DFT results

A Cl atom (bonded to 3 La of the surface; accepting an H bond from O) of reacted SiHCl3 (split into Cl2HSi (on O) and Cl (on La)) on hydroxylated hexagonal La2O3(0001), with 10.0 OH per nm² (coverage 0.83 per nm²) was studied in HSE06 ΔSCF on r2SCAN+rVV10 geometries (remark: not checked against measurements; one of several forms of this termination; the surface is metastable, as it has a lower form; other products may be lower; a little less sure, as it converged slowly), where its core-level Cl 2p3/2 binding-energy shift (relative to Cl bonded to Si in gaseous SiHCl3) equals -4.96 eV.